DFT results

| crystal | symmetry | method | net spin moment [μB per atom] |
|---|---|---|---|
| ErCoZn | Imma | DFT-PBEsol | 0.96 |